First-principles data

In experiments on NaBF4 (Cmcm), the formation enthalpy is -1844 kJ/mol. When ferruccite (NaBF₄) is calculated with r2SCAN, the formation energy is -3.18 eV/atom.